Within DFT-LDA, Br₄I₂Sn₃ (P3̄m1) (biaxial ε∥ = +1%, (0001) plane) is found to have a computed band gap of 1.76 eV.

AgCu2SbTe4 (I-42m) was studied in GGA-PBEsol, where its E_f equals 0.00 eV atom⁻¹.

Fe2Ni9Pb (P4/mmm) was studied in HSE06 hybrid DFT, where its computed band gap equals 0.00 eV.

Within DFT-LDA, 15R-CSi (ε_[11̄00] = +1.6%, uniaxial) is found to have a mh* (harmonic average over directions) of 0.594 m₀. In the lab, unstrained CSi (4H, P63mc) shows a hole mass of 1 m_e (300 K).

Within rVV10, C20H10N4O2 (P-1) (at 1 GPa) is found to have a mh* (harmonic average over directions) of 2.724 m₀.

La₃Li₂Sn₂ (Immm) ((001) biaxial strain, ε∥ = +2.4%, ε⊥ = 0) was studied in GGA-PBEsol, where its electronic density of states near the Fermi level (within about 0.2 eV) equals 1.031 states/eV per atom, its strain energy per atom equals 9.099 meV atom⁻¹ and its average in-plane stress (σxx + σyy)/2 (tensile > 0) equals 2.170 GPa.

Within r2SCAN meta-GGA, CoNi₂Ru (Imm2) (+1.5% [001] uniaxial strain, lateral dimensions fixed) is found to have a magnetic moment per atom of 1.02 Bohr magnetons per atom.

Mo₃S₇SeV (Cm) (in the unit cell of TaMo₃S₇Se) was studied in GFN1-xTB (tight binding), where its electronic density of states near the Fermi level (within about 0.4 eV) equals 0.561 states/eV per atom.

Within BLYP, RhTi₂ (I4/mmm) (ε_[001] = +3%, uniaxial) is found to have an electronic density of states near the Fermi level (within about 0.2 eV) of 0.498 states/eV per atom and an average vF of 4.056 10⁵ m/s.

Ir₁₂NiPt (P1̄) was studied in HSE06 hybrid DFT, where its E_f equals 0.03 eV atom⁻¹.

Within r2SCAN meta-GGA, Al₆Si₅ (R3̄c) (in the unit cell of Al₆Ge₅) is found to have a conduction-band effective mass of 0.27 m₀.

Within DD-r2SCANH, In3Al3P4As2 (P3m1) (+2% biaxial strain in the (0001) plane) is found to have a computed band gap of 1.86 eV.

Ag₂GaInLa₄ (R3̄m) was studied in r2SCAN meta-GGA, where its electronic density of states near the Fermi level (within about 0.2 eV) equals 0.894 states/eV per atom.

BaZn2Si2O7 (Cmcm) (+4.5% shear strain between [100] and [001]) was studied in SCAN0, where its computed band gap equals 6.23 eV.

Within MACE-MPA-0 (machine-learned potential), CrTi₅ (Cmmm) is found to have a bulk elastic modulus of 126 GPa.

Within PET-OMat-S (machine-learned potential), Au₂SnSrZn (C2) is found to have an E_f of -0.52 eV atom⁻¹.

CuCd2GaSe4 (Pmn21) was studied in r2SCAN meta-GGA, where its computed direct band gap equals 0.598 eV.

Within rMS-RPBEl, Ni₂Se₃ (R3̄) is found to have an electronic density of states near the Fermi level (within about 0.2 eV) of 0.580 states/eV per atom.

Within HSE12s, NiAu7 (I4/mmm) is found to have an electronic density of states near the Fermi level (within about 0.4 eV) of 0.274 states/eV per atom.

NbPd3Ge2 (P63/mmc) (on the lattice of NbNi3Ge2) was studied in GGA-PBEsol, where its reflectivity at 589 nm equals 54.87 %, its n at 589 nm equals 2.916, its k at 589 nm equals 3.242, its n at 193 nm equals 1.758 and its k at 193 nm equals 2.067.

Within GGA-PBEsol, Ba₂FePbS₆ (P4/mmm) is found to have an E_f of -0.83 eV atom⁻¹.

Within WC, Se₂Sn₂TiZr (P4mm) (P = 4 GPa) is found to have an electronic density of states near the Fermi level (within about 0.2 eV) of 0.402 states/eV per atom.

Within DFT-LDA, Fe₆NO (R3̄) (remark: doubtful: it includes the strain energy of another functional's geometry) is found to have an E_f of -0.21 eV atom⁻¹.

Within GGA-PBEsol, V2CoIrSi2 (P-4m2) (-1% uniaxial strain along [110]) is found to have an average volume per atom of 14.2 Å3/atom.